Computed values

2H-WSe2 (space group P63/mmc), Pb_W defect
functional: r²SCAN+rVV10
Bader charge of the Pb atom in charge state +1: 0.97 e
Bader charge of the Pb atom in charge state -1: 0.96 e
Bader charge of the Pb atom in charge state -2: 0.93 e